Calculations on ErFe6Ga6 (Immm) with r2SCAN yield a ρ of 8.34 g cm⁻³, a formation energy with respect to competing phases of -17 meV/atom and a N(EF) of 0.39 per eV per atom.
With r2SCAN, we obtain for LiAgGa₂Te₄ (I4̄) a ρ of 5.22 g cm⁻³ and a formation energy with respect to competing phases of -1 meV/atom.
Calculations on K₂HgSnSe₄ (I4̄2m) with r2SCAN+rVV10 yield a ρ of 5.28 g cm⁻³, a formation energy with respect to competing phases of -26 meV/atom and a cohesive energy of 2.99 eV per atom. In experiments on K2HgSnSe4 (tetragonal), the density is 5.256 g/cm³ (calculated from X-ray cell).
Calculations on Sr₇Pt₃ (P6₃mc) with r2SCAN yield a ρ of 5.69 g cm⁻³, a formation energy with respect to competing phases of 26 meV/atom, a cohesive energy of 3.60 eV per atom and a N(EF) of 0.44 per eV per atom.
With r2SCAN+rVV10, we obtain for AlTaO₄ (Pbcn) a ρ of 7.56 g cm⁻³, a formation energy with respect to competing phases of -34 meV/atom and a cohesive energy of 7.18 eV per atom. When AlTaO4 (Pbcn) is measured, the density is 7.47 g/cm³ (alumotantite).
With PBEsol, we obtain for Ti5Sn3O (P63/mcm) a ρ of 6.95 g cm⁻³, a formation energy with respect to competing phases of 6 meV/atom and a N(EF) of 0.60 per eV per atom.
With r2SCAN, we obtain for CsY₃Cu₂Te₆ (C2/m) a ρ of 5.41 g cm⁻³, a formation energy with respect to competing phases of 10 meV/atom and a cohesive energy of 4.16 eV per atom.
With r2SCAN, we obtain for CrTiN₂ (R3̄m) a ρ of 5.79 g cm⁻³, a formation energy with respect to competing phases of 29 meV/atom, a cohesive energy of 5.81 eV per atom and a N(EF) of 0.25 per eV per atom.
Calculations on BaTh₂S₅ (P2₁/c) with r2SCAN+rVV10 yield a ρ of 6.34 g cm⁻³, a formation energy with respect to competing phases of -54 meV/atom and a cohesive energy of 6.21 eV per atom.
With r2SCAN, we obtain for Ag₂SiS₃ (P2₁/c) a ρ of 4.38 g cm⁻³, a formation energy with respect to competing phases of 3 meV/atom and a cohesive energy of 3.67 eV per atom. Experimentally, Ag2SiS3 (P21/c) has a density of 4.3988 g/cm³ (monoclinic, calculated from X-ray cell).
With r2SCAN, we obtain for kravtsovite (PdAg₂S) a ρ of 8.46 g cm⁻³, a formation energy with respect to competing phases of 38 meV/atom, a cohesive energy of 3.39 eV per atom and a N(EF) of 0.10 per eV per atom.
Calculations on G-phase V₆Ni₁₆Si₇ with r2SCAN yield a ρ of 7.20 g cm⁻³, a formation energy with respect to competing phases of -19 meV/atom, a cohesive energy of 5.16 eV per atom and a N(EF) of 0.64 per eV per atom.